Simulation summary

With r2SCAN meta-GGA, we obtain for WMo₄Si₃ (tungsten molybdenum silicide) in No. 140 a D(EF) with spin-orbit interaction of 0.52 per eV per atom. Calculations on TiPd4Pt in Cmmm with r2SCAN meta-GGA yield a D(EF) with spin-orbit interaction of 0.50 per eV per atom. Calculations on ordered TaSe₀.₅S₁.₅ in No. 187 with r2SCAN+rVV10 yield a D(EF) with spin-orbit interaction of 0.61 per eV per atom. Calculations on Sc₂AuSi₂ (scandium gold silicide) in No. 127 with r2SCAN meta-GGA yield a D(EF) with spin-orbit interaction of 0.47 per eV per atom. Calculations on intermetallic Sr₂Pd₃Bi₄ in No. 139 with r2SCAN+rVV10 yield a D(EF) with spin-orbit interaction of 0.40 per eV per atom. With r2SCAN meta-GGA, we obtain for intermetallic MoRh₂Ir in No. 38 a D(EF) with spin-orbit interaction of 0.74 per eV per atom. Calculations on Bi6OsO12 in R-3 with r2SCAN meta-GGA yield a D(EF) with spin-orbit interaction of 0.12 per eV per atom. Calculations on intermetallic LaRuSn₂ in No. 63 with r2SCAN meta-GGA yield a D(EF) with spin-orbit interaction of 0.51 per eV per atom.